DFT results

1. CsBeAsO4 [Pna21]: r2SCAN elastic constant C11 95.7 GPa, elastic constant C12 53.1 GPa, elastic constant C13 43.9 GPa, elastic constant C22 85.3 GPa, elastic constant C23 19.0 GPa, elastic constant C33 100 GPa